First-principles data

At the r2SCAN+rVV10 level, barium at the zirconium position in dizirconium silicide [I4/mcm] (1 in 16) shows an energy of substitution of 4.13 eV.